In4PdIrY2 (Amm2) was studied in DFT-r2SCAN, where its partial DOS of Y 4d states at E_F per eV and Y atom equals 0.79, its partial DOS of Ir 5d states at E_F per eV and Ir atom equals 0.40, its partial DOS of Pd 4d states at E_F per eV and Pd atom equals 0.15, its partial DOS of In 5s states at E_F per eV and In atom equals 0.042 and its partial DOS of In 5p states at E_F per eV and In atom equals 0.39.